Calculated properties

a-InGaZnO4 model prepared by cooling at 270 K/ps, O atom (of a hydroxyl; neighbours Ga at 2.05 Å (which has 5 O), Ga at 2.10 Å (5 O), Zn at 2.18 Å (4 O); H at 0.966 Å; 0.97 Å from the defect) at interstitial H (charge -1; as a hydroxyl; nearest metals Ga at 2.5 Å, Ga at 2.6 Å, Zn at 2.6 Å, Ga at 2.8 Å and Zn at 2.9 Å); HSE06 on r²SCAN geometries (remark: such values missed their lab check; a learned potential made the glass; it may ionize in a larger cell; metals trap two of the electrons, and in HSE06 such forms are almost never as stable as charge +1); C_Q(¹⁷O) -6.73 MHz; electric field gradient asymmetry parameter 0.60
amorphous 1:3:2 indium-gallium-zinc oxide, O atom (bonded to 1 In and 2 Ga at 1.86 to 2.22 Å), quenched structure 4, no defects; r²SCAN with semicore states (remark: such values missed their lab check; a learned potential made the glass); C_Q(¹⁷O) 5.69 MHz
amorphous 1:1:4 indium-gallium-zinc oxide, O atom (bonded to 2 In, 1 Ga and 1 Zn at 1.82 to 2.57 Å), quenched structure 4, no defects; LAK on r²SCAN geometries (remark: such values missed their lab check; a learned potential made the glass); C_Q(¹⁷O) 3.38 MHz
amorphous In-Ga-Zn oxide (In:Ga:Zn = 4:2:3), O atom (bonded to 1 In, 1 Ga and 2 Zn; 3.56 Å from the defect) at interstitial H (charge -1; as a hydroxyl; nearest metals Ga at 2.4 Å, Zn at 2.6 Å, Zn at 2.8 Å, In at 2.9 Å and Ga at 3.0 Å); LAK on r²SCAN geometries (remark: such values missed their lab check; a learned potential made the glass; metals trap two of the electrons, and in HSE06 such forms are almost never as stable as charge +1); C_Q(¹⁷O) 3.17 MHz
amorphous 10:1:1 indium-gallium-zinc oxide, O atom (bonded to 4 In; 3.33 Å from the defect) at an O vacancy (charge +2; the missing O was bonded to 3 In; nearest metals In at 2.1 Å, In at 2.3 Å, In at 2.5 Å, In at 2.9 Å and In at 3.4 Å); LAK on r²SCAN geometries (remark: such values missed their lab check; a learned potential made the glass); C_Q(¹⁷O) 3.02 MHz
In-Zn-O in the amorphous phase (In:Zn at. ratio 1:3), O atom (bonded to 1 In and 3 Zn; 2.67 Å from the defect) at an O vacancy holding one H (charge +1; as H on metal; the missing O was bonded to 2 In and 2 Zn; nearest metals Zn at 1.8 Å, Zn at 2.3 Å, In at 2.5 Å, In at 2.6 Å and Zn at 2.8 Å); DFT (r2SCAN) (remark: such values missed their lab check; a learned potential made the glass; the sign means little, as η is near 1); C_Q(¹⁷O) -2.18 MHz; electric field gradient asymmetry parameter 0.94
amorphous 2:2:1 indium-gallium-zinc oxide, O atom (bonded to 1 In and 2 Ga at 1.83 to 2.16 Å), quenched structure 8, no defects; HSE06 on r²SCAN geometries (remark: such values missed their lab check; a learned potential made the glass); C_Q(¹⁷O) 5.64 MHz
amorphous 1:2:1 indium-gallium-zinc oxide, O atom (of a hydroxyl; neighbours Ga at 1.92 Å (which has 4 O), Ga at 1.99 Å (5 O); H at 0.981 Å; 0.98 Å from the defect) at interstitial H (charge +1; as a hydroxyl; nearest metals Ga at 2.4 Å, Ga at 2.4 Å, Ga at 2.7 Å, Ga at 2.8 Å and Ga at 3.2 Å); LAK on r²SCAN geometries (remark: such values missed their lab check; a learned potential made the glass; includes a lasting rearrangement of the glass; the sign means little, as η is near 1); C_Q(¹⁷O) -6.01 MHz; electric field gradient asymmetry parameter 0.99